Simulation summary

r²SCAN+rVV10 with HSE06 band edges gives the GeAsSe(001)/MgBr2(0001) heterojunction a barrier height for holes going from GeAsSe to MgBr2 of 1.94 eV and a barrier height for electrons going from MgBr2 to GeAsSe of -1.24 eV.

r²SCAN+rVV10 with HSE06 band edges predicts that the CuCrO2(1-102)/Si(100) heterojunction has a barrier height for holes going from CuCrO2 to Si of -1.31 eV and a barrier height for electrons going from Si to CuCrO2 of 0.838 eV.

r²SCAN+rVV10 with HSE06 band edges predicts that the InSb(110)/Ca3SnO(110) heterojunction has a barrier height for holes going from InSb to Ca3SnO of -0.584 eV and a barrier height for electrons going from Ca3SnO to InSb of -0.736 eV.

r²SCAN+rVV10 with HSE06 band edges predicts that the ZnSiO3(110)/rhombohedral Ga2O3(10-11) heterojunction has a barrier height for holes going from ZnSiO3 to Ga2O3 of -0.153 eV and a barrier height for electrons going from Ga2O3 to ZnSiO3 of 0.762 eV.

r²SCAN+rVV10 with HSE06 band edges predicts that the MgO(100)/LaAsTe(101) heterojunction has a barrier height for holes going from MgO to LaAsTe of -3.19 eV and a barrier height for electrons going from LaAsTe to MgO of 3.05 eV.

r²SCAN+rVV10 with HSE06 band edges predicts that the BaZnOS(110)/rhombohedral InSe(0001) heterojunction, fit 2 has a barrier height for holes going from BaZnOS to InSe of 0.757 eV and a barrier height for electrons going from InSe to BaZnOS of 3.01 eV.

r²SCAN+rVV10 with HSE06 band edges gives the Si2CN4(100)/CaCl2(010) heterojunction a barrier height for holes going from Si2CN4 to CaCl2 of 1.41 eV and a barrier height for electrons going from CaCl2 to Si2CN4 of 0.131 eV.

r²SCAN+rVV10 with HSE06 band edges predicts that the MnTe(0001)/SiGe(110) heterojunction has a barrier height for holes going from MnTe to SiGe of -0.0812 eV and a barrier height for electrons going from SiGe to MnTe of -0.0243 eV.

r²SCAN+rVV10 with HSE06 band edges predicts that the Sr3P2O8(01-12)/rhombohedral GeTe(11-20) heterojunction has a barrier height for holes going from Sr3P2O8 to GeTe of -3.48 eV and a barrier height for electrons going from GeTe to Sr3P2O8 of 3.34 eV.

r²SCAN+rVV10 with HSE06 band edges gives the PdP2O6(210)/tetragonal BaTiO3(100) heterojunction a barrier height for holes going from PdP2O6 to BaTiO3 of -0.873 eV and a barrier height for electrons going from BaTiO3 to PdP2O6 of -0.205 eV.

r²SCAN+rVV10 with HSE06 band edges predicts that Pmn21 Ag3AsS4(110) on P63mc GaN(10-10) has a barrier height for holes going from Ag3AsS4 to GaN of 0.543 eV and a barrier height for electrons going from GaN to Ag3AsS4 of -1.07 eV.

r²SCAN+rVV10 with HSE06 band edges gives the Cs2P3(111)/MoSe2(0001) heterojunction a barrier height for holes going from Cs2P3 to MoSe2 of 0.928 eV and a barrier height for electrons going from MoSe2 to Cs2P3 of 0.916 eV.

r²SCAN+rVV10 with HSE06 band edges gives the BeSiN2(010)/BP(110) heterojunction a barrier height for holes going from BeSiN2 to BP of -2.56 eV and a barrier height for electrons going from BP to BeSiN2 of 1.99 eV.

r²SCAN+rVV10 with HSE06 band edges gives the BAs(110)/YOF(0001) heterojunction a barrier height for holes going from BAs to YOF of 3.83 eV and a barrier height for electrons going from YOF to BAs of -1.07 eV.

r²SCAN+rVV10 with HSE06 band edges gives Cmc21 Ge2ON2(100) on P63/mmc MoSe2(0001) a barrier height for holes going from Ge2ON2 to MoSe2 of -2.19 eV and a barrier height for electrons going from MoSe2 to Ge2ON2 of 0.866 eV.

r²SCAN+rVV10 with HSE06 band edges gives the SiC(110) [F-43m]/Ba3SiO5(112) heterojunction a barrier height for holes going from SiC to Ba3SiO5 of -1.12 eV and a barrier height for electrons going from Ba3SiO5 to SiC of -3.84 eV.

r²SCAN+rVV10 with HSE06 band edges gives the Sb2Se3(101)/SrZn2As2(10-11) heterojunction a barrier height for holes going from Sb2Se3 to SrZn2As2 of -1.12 eV and a barrier height for electrons going from SrZn2As2 to Sb2Se3 of -0.869 eV.

r²SCAN+rVV10 with HSE06 band edges gives the YI3(0001)/HfSe2(0001) heterojunction a barrier height for holes going from YI3 to HfSe2 of -0.881 eV and a barrier height for electrons going from HfSe2 to YI3 of 1.50 eV.

r²SCAN+rVV10 with HSE06 band edges gives the Xe(100)/CuSbS2(001) heterojunction a barrier height for holes going from Xe to CuSbS2 of -2.10 eV and a barrier height for electrons going from CuSbS2 to Xe of 3.23 eV.

r²SCAN+rVV10 with HSE06 band edges gives the tetragonal HfO2(100)/NdNbO4(010) heterojunction (remark: 4f levels left out) a barrier height for holes going from HfO2 to NdNbO4 of 1.13 eV and a barrier height for electrons going from NdNbO4 to HfO2 of 2.25 eV.

r²SCAN+rVV10 with HSE06 band edges predicts that the AgInSe2(110)/cubic CdSe(110) heterojunction has a barrier height for holes going from AgInSe2 to CdSe of 0.352 eV and a barrier height for electrons going from CdSe to AgInSe2 of -0.155 eV.

r²SCAN+rVV10 with HSE06 band edges gives Cmc21 Al4CO4(010) on C2/c CaGa4O7(100) a barrier height for holes going from Al4CO4 to CaGa4O7 of 0.920 eV and a barrier height for electrons going from CaGa4O7 to Al4CO4 of 1.64 eV.

r²SCAN+rVV10 with HSE06 band edges predicts that the LaOS(110)/SnO2(101) heterojunction has a barrier height for holes going from LaOS to SnO2 of 2.96 eV and a barrier height for electrons going from SnO2 to LaOS of 2.62 eV.

r²SCAN+rVV10 with HSE06 band edges gives the SeO2(100)/SrCl2(111) heterojunction a barrier height for holes going from SeO2 to SrCl2 of -0.629 eV and a barrier height for electrons going from SrCl2 to SeO2 of -2.26 eV.

r²SCAN+rVV10 with HSE06 band edges predicts that the MgH2(110)/Si(100) heterojunction has a barrier height for holes going from MgH2 to Si of -2.88 eV and a barrier height for electrons going from Si to MgH2 of 0.886 eV.

r²SCAN+rVV10 with HSE06 band edges gives the PbTe(100)/ScPdSb(100) heterojunction a barrier height for holes going from PbTe to ScPdSb of -1.11 eV and a barrier height for electrons going from ScPdSb to PbTe of -1.13 eV.

r²SCAN+rVV10 with HSE06 band edges gives the SrTiN2(001)/Ba2In2O5(100) heterojunction a barrier height for holes going from SrTiN2 to Ba2In2O5 of 1.19 eV and a barrier height for electrons going from Ba2In2O5 to SrTiN2 of 0.926 eV.

r²SCAN+rVV10 with HSE06 band edges gives Aea2 Si2CN4(100) on P213 RuSi(100) a barrier height for holes going from Si2CN4 to RuSi of -2.27 eV and a barrier height for electrons going from RuSi to Si2CN4 of 2.80 eV.

r²SCAN+rVV10 with HSE06 band edges gives the Te3SeO8(001)/RbAu(110) heterojunction a barrier height for holes going from Te3SeO8 to RbAu of -3.46 eV and a barrier height for electrons going from RbAu to Te3SeO8 of 0.277 eV.

r²SCAN+rVV10 with HSE06 band edges predicts that Cmcm BaCu4S3(010) on P-31m BaSb2O6(10-11) has a barrier height for holes going from BaCu4S3 to BaSb2O6 of 3.26 eV and a barrier height for electrons going from BaSb2O6 to BaCu4S3 of -0.734 eV.

r²SCAN+rVV10 with HSE06 band edges predicts that the Li3TaO4(001)/LaN(100) heterojunction has a barrier height for holes going from Li3TaO4 to LaN of -3.25 eV and a barrier height for electrons going from LaN to Li3TaO4 of 2.26 eV.

r²SCAN+rVV10 with HSE06 band edges gives the PbS(100)/SrBr2(001) heterojunction a barrier height for holes going from PbS to SrBr2 of 2.57 eV and a barrier height for electrons going from SrBr2 to PbS of -2.49 eV.